Computed values

r2SCAN+rVV10 run on vacancy-compensated Gd-doped Pca2₁ ZrO2, Gd on 6.25% of cation sites and vacancies on 1.56% of O sites, (111) film biaxially strained by -2%, one Zr30Gd2O63 SQS, P reversal in 32 f.u., lowest path found, path unconstrained (remark: not checked against measurements; the polar phase is strongly distorted) finished: activation barrier for ferroelectric switching = 18.0 meV per formula unit
r2SCAN+rVV10 run on polar orthorhombic (Pca21) ZrO2 with Sr on 3.12% of the cation sites and compensating vacancies on 1.56% of the O sites, (111) film at -2% biaxial strain, one quasi-random Zr31SrO63 cell, uniform polarization reversal with the polar and spacer layers swapping roles (remark: not checked against measurements) finished: activation barrier for ferroelectric switching = 41.3 meV per formula unit, reaction energy of polarization switching, E_final − E_initial, without dopant rearrangement = 33.4 meV per formula unit, c-axis spontaneous polarization, half the polarization change on switching = 51.1 μC/cm², out-of-plane spontaneous polarization = 30.5 μC/cm²
LDA run on vacancy-compensated Sm-doped Pca2₁ HfO2, Sm on 6.25% of cation sites and vacancies on 1.56% of O sites, 0 GPa, one Hf30Sm2O63 quasirandom supercell, spatially uniform +P to −P switching, tetragonal pathway (remark: not checked against measurements; the tetragonal structure is distorted) finished: activation barrier for ferroelectric switching = 64.4 meV per formula unit, reaction energy of polarization switching, E_final − E_initial, without dopant rearrangement = 26.3 meV per formula unit, c-axis spontaneous polarization, half the polarization change on switching = 51.3 μC/cm²
HSE06 on r2SCAN+rVV10 geometries run on Gd,Ga-codoped polar orthorhombic (Pca2_1) Hf0.5Zr0.5O2 with Gd on 3.12% and Ga on 3.12% of the cation sites and compensating vacancies on 1.56% of the O sites, 0 GPa, one Hf15Zr15GdGaO63 quasirandom supercell, spatially uniform +P to −P switching, tetragonal pathway (remark: not checked against measurements) finished: activation barrier for ferroelectric switching = 36.3 meV per formula unit
r2SCAN run on polar orthorhombic ZrO2 with Si substituting for 3.12% of the cations, unstressed, a single quasi-random Zr31SiO64 supercell, uniform P reversal in which polar and spacer layers trade places (remark: not checked against measurements) finished: activation barrier for ferroelectric switching = 14.5 meV per formula unit, reaction energy of polarization switching, E_final − E_initial, without dopant rearrangement = 0.1 meV per formula unit, c-axis spontaneous polarization, half the polarization change on switching = 45.0 μC/cm²
PBEsol run on polar orthorhombic Hf0.5Zr0.5O2 (space group Pca2₁), fully relaxed, one Hf16Zr16O64 SQS, uniform shift-across (SA) switching path through Pbcm, O passing through the cation planes (remark: not checked against measurements) finished: activation barrier for ferroelectric switching = 152.4 meV per formula unit, c-axis spontaneous polarization, half the polarization change on switching = 67.0 μC/cm²
r2SCAN run on polar orthorhombic (Pca21) HfO2 with Lu on 3.12% of the cation sites and Ta on 3.12% of the cation sites, stress-free, one quasi-random Hf30LuTaO64 cell, uniform polarization reversal with oxygen crossing the cation planes, through Pbcm (remark: not checked against measurements) finished: activation barrier for ferroelectric switching = 179.6 meV per formula unit, reaction energy of polarization switching, E_final − E_initial, without dopant rearrangement = 0.2 meV per formula unit, c-axis spontaneous polarization, half the polarization change on switching = 69.4 μC/cm²
r2SCAN run on polar orthorhombic (Pca21) ZrO2 with Sn on 18.8% of the cation sites, stress-free, one quasi-random Zr26Sn6O64 cell, lowest unconstrained path found for polarization reversal in 32 formula units (remark: not checked against measurements) finished: activation barrier for ferroelectric switching = 25.1 meV per formula unit
RPA@r2SCAN on r2SCAN+rVV10 geometries run on polar orthorhombic HfO2 (space group Pca2₁), stress-free, uniform polarization reversal through the tetragonal structure (remark: not checked against measurements) finished: activation barrier for ferroelectric switching = 83.9 meV per formula unit
LDA run on polar orthorhombic Hf0.5Zr0.5O2 with Sn substituting for 12.5% of the cations, fully relaxed, one Hf14Zr14Sn4O64 SQS, uniform shift-across (SA) switching path through Pbcm, O passing through the cation planes (remark: not checked against measurements) finished: activation barrier for ferroelectric switching = 144.6 meV per formula unit, reaction energy of polarization switching, E_final − E_initial, without dopant rearrangement = 0.7 meV per formula unit, c-axis spontaneous polarization, half the polarization change on switching = 69.7 μC/cm²
HSE06 on r2SCAN+rVV10 geometries run on wz-AlN with a cation-site Lu concentration of 16.7%, (0001) film biaxially strained by -3%, one Al40Lu8N48 SQS, P reversal in 48 f.u., lowest path found, path unconstrained (remark: not checked against measurements) finished: activation barrier for ferroelectric switching = 76.9 meV per formula unit
HSE06 on r2SCAN+rVV10 geometries run on wurtzite GaN with Sc on 8.33% of the cation sites, (0001) film at -3% biaxial strain, one quasi-random Ga44Sc4N48 cell, lowest unconstrained path found for polarization reversal in 48 formula units (remark: not checked against measurements) finished: activation barrier for ferroelectric switching = 111.6 meV per formula unit
r2SCAN run on polar orthorhombic (Pca21) ZrO2 with Ba on 3.12% of the cation sites and compensating vacancies on 1.56% of the O sites, (001) film at 0% biaxial strain, one quasi-random Zr31BaO63 cell, lowest unconstrained path found for polarization reversal in 32 formula units (remark: not checked against measurements) finished: activation barrier for ferroelectric switching = 35.4 meV per formula unit
PBEsol run on polar orthorhombic (Pca21) ZrO2 with Y on 6.25% of the cation sites and compensating vacancies on 1.56% of the O sites, (111) film at 0% biaxial strain, one quasi-random Zr30Y2O63 cell, uniform polarization reversal with oxygen crossing the cation planes, through Pbcm (remark: not checked against measurements) finished: activation barrier for ferroelectric switching = 137.4 meV per formula unit, reaction energy of polarization switching, E_final − E_initial, without dopant rearrangement = 2.4 meV per formula unit, c-axis spontaneous polarization, half the polarization change on switching = 66.4 μC/cm²
PBEsol run on vacancy-compensated Gd-doped Pca2₁ Hf0.5Zr0.5O2, Gd on 6.25% of cation sites and vacancies on 1.56% of O sites, (111) epitaxial film, biaxial strain of -2%, alloy modelled by one Hf15Zr15Gd2O63 SQS, spatially uniform switching by oxygen transit through the metal planes, via Pbcm (remark: not checked against measurements) finished: activation barrier for ferroelectric switching = 132.3 meV per formula unit, reaction energy of polarization switching, E_final − E_initial, without dopant rearrangement = 9.6 meV per formula unit, c-axis spontaneous polarization, half the polarization change on switching = 65.0 μC/cm²
r2SCAN run on wurtzite-type Al0.75Sc0.25N doped with hafnium on 8.33% of the cation sites and carbon on 8.33% of the anion sites, zero stress, single Al32Sc12Hf4C4N44 SQS, lowest-energy unconstrained switching path found, 48 f.u. reversed (remark: not checked against measurements) finished: activation barrier for ferroelectric switching = 61.9 meV per formula unit
HSE06 on r2SCAN+rVV10 geometries run on polar Pca2₁ phase of ZrO2 with 3.12 cat.% Ca and 6.25 cat.% Ta, unstressed, a single quasi-random Zr29Ta2CaO64 supercell, uniform P reversal in which polar and spacer layers trade places (remark: not checked against measurements; the band's highest image may be no saddle; may be too low, as this method's own top may lie elsewhere; another path to the same state is lower) finished: activation barrier for ferroelectric switching = 38.3 meV per formula unit
LDA run on wurtzite GaN co-doped with Ca (4.17% of cation sites) and Nb (2.08% of cation sites), zero stress, single Ga45Ca2NbN48 SQS, lowest-energy unconstrained switching path found, 48 f.u. reversed (remark: not checked against measurements) finished: activation barrier for ferroelectric switching = 110.0 meV per formula unit
r2SCAN run on vacancy-compensated Mg-doped Pca2₁ HfO2, Mg on 3.12% of cation sites and vacancies on 1.56% of O sites, (111) epitaxial film, biaxial strain of +2%, alloy modelled by one Hf31MgO63 SQS, spatially uniform switching by oxygen transit through the metal planes, via Pbcm (remark: not checked against measurements) finished: activation barrier for ferroelectric switching = 179.4 meV per formula unit, reaction energy of polarization switching, E_final − E_initial, without dopant rearrangement = -2.5 meV per formula unit, c-axis spontaneous polarization, half the polarization change on switching = 71.9 μC/cm²
HSE06 on r2SCAN+rVV10 geometries run on wz-GaN with a cation-site Lu concentration of 16.7%, uniform switching path through layered-hexagonal, (0001) film, ε_biax = +2%, one quasirandom Ga40Lu8N48 cell (remark: not checked against measurements) finished: activation barrier for ferroelectric switching = 373.3 meV per formula unit
LDA run on wurtzite Al0.67Sc0.33N with Ca on 8.33% of the cation sites and O on 8.33% of the anion sites, stress-free, one quasi-random Al28Sc16Ca4N44O4 cell, lowest unconstrained path found for polarization reversal in 48 formula units (remark: not checked against measurements) finished: activation barrier for ferroelectric switching = 48.8 meV per formula unit
PBEsol run on polar orthorhombic (Pca21) ZrO2 with Sc on 6.25% of the cation sites and compensating vacancies on 1.56% of the O sites, (111) film at 0% biaxial strain, one quasi-random Zr30Sc2O63 cell, uniform polarization reversal through the tetragonal structure (remark: not checked against measurements) finished: activation barrier for ferroelectric switching = 30.2 meV per formula unit, reaction energy of polarization switching, E_final − E_initial, without dopant rearrangement = 4.2 meV per formula unit, c-axis spontaneous polarization, half the polarization change on switching = 50.3 μC/cm²
r2SCAN run on boron-doped wurtzite AlN (16.7% of cation sites) with dopants filling consecutive basal planes in turn, zero stress, Al40B8N48 supercell, lowest-energy unconstrained polarization switching path found for 48 formula units (remark: not checked against measurements) finished: activation barrier for ferroelectric switching = 76.0 meV per formula unit
r2SCAN+rVV10 run on wz-Al0.75Sc0.25N with a cation-site Y concentration of 4.17%, fully relaxed, one Al34Sc12Y2N48 SQS, uniform switching through the layered hexagonal (P6_3/mmc) structure (remark: not checked against measurements) finished: activation barrier for ferroelectric switching = 130.9 meV per formula unit, reaction energy of polarization switching, E_final − E_initial, without dopant rearrangement = 7.6 meV per formula unit
LDA run on La,Y-codoped polar orthorhombic (Pca2_1) HfO2 with La on 6.25% and Y on 6.25% of the cation sites and compensating vacancies on 3.12% of the O sites, unstressed, a single quasi-random Hf28La2Y2O62 supercell, uniform P reversal in which polar and spacer layers trade places (remark: not checked against measurements) finished: activation barrier for ferroelectric switching = 66.9 meV per formula unit, reaction energy of polarization switching, E_final − E_initial, without dopant rearrangement = 58.0 meV per formula unit, c-axis spontaneous polarization, half the polarization change on switching = 43.8 μC/cm²
HSE06 on r2SCAN+rVV10 geometries run on wz-ZnO with Mg on 25% of all cation sites, ordered into alternate cation layers along c, σ = 0, Zn36Mg12O48 cell, uniform +P → layered hexagonal → −P switching (remark: not checked against measurements) finished: activation barrier for ferroelectric switching = 85.5 meV per formula unit
r2SCAN run on Y,Sc-codoped polar orthorhombic (Pca2_1) ZrO2 with Y on 3.12% and Sc on 3.12% of the cation sites and compensating vacancies on 1.56% of the O sites, unstressed, a single quasi-random Zr30YScO63 supercell, uniform P reversal in which polar and spacer layers trade places (remark: not checked against measurements) finished: activation barrier for ferroelectric switching = 35.2 meV per formula unit, reaction energy of polarization switching, E_final − E_initial, without dopant rearrangement = 17.0 meV per formula unit, c-axis spontaneous polarization, half the polarization change on switching = 46.6 μC/cm²
r2SCAN+rVV10 run on polar orthorhombic (Pca21) Hf0.5Zr0.5O2 with Al on 3.12% of the cation sites and F on 1.56% of the anion sites, stress-free, one quasi-random Zr16Hf15AlO63F cell, uniform polarization reversal with oxygen crossing the cation planes, through Pbcm (remark: not checked against measurements) finished: activation barrier for ferroelectric switching = 141.2 meV per formula unit, reaction energy of polarization switching, E_final − E_initial, without dopant rearrangement = 1.2 meV per formula unit, c-axis spontaneous polarization, half the polarization change on switching = 69.4 μC/cm²
HSE06 on r2SCAN+rVV10 geometries run on polar Pca2₁ phase of HfO2 doped with N on 3.12% of anion sites and compensated by vacancies on 1.56% of O sites, free of stress, Hf32O61N2 per cell, coherent 180° polarization switching through the tetragonal (t) phase (remark: not checked against measurements) finished: activation barrier for ferroelectric switching = 66.8 meV per formula unit
PBEsol run on polar orthorhombic (Pca21) ZrO2 with Ti on 6.25% of the cation sites, (111) film at +1% biaxial strain, one quasi-random Zr30Ti2O64 cell, uniform polarization reversal with the polar and spacer layers swapping roles (remark: not checked against measurements) finished: activation barrier for ferroelectric switching = 31.7 meV per formula unit, reaction energy of polarization switching, E_final − E_initial, without dopant rearrangement = 0.0 meV per formula unit, c-axis spontaneous polarization, half the polarization change on switching = 49.3 μC/cm²
PBEsol run on polar orthorhombic (Pca21) HfO2 with Gd on 3.12% of the cation sites and Nb on 3.12% of the cation sites, stress-free, one quasi-random Hf30GdNbO64 cell, uniform polarization reversal through the tetragonal structure (remark: not checked against measurements) finished: activation barrier for ferroelectric switching = 69.4 meV per formula unit, reaction energy of polarization switching, E_final − E_initial, without dopant rearrangement = -1.9 meV per formula unit, c-axis spontaneous polarization, half the polarization change on switching = 54.1 μC/cm²
HSE06 on r2SCAN+rVV10 geometries run on polar orthorhombic Hf0.5Zr0.5O2 with Sn substituting for 18.8% of the cations, fully relaxed, one Hf13Zr13Sn6O64 SQS, uniform shift-across (SA) switching path through Pbcm, O passing through the cation planes (remark: not checked against measurements) finished: activation barrier for ferroelectric switching = 182.7 meV per formula unit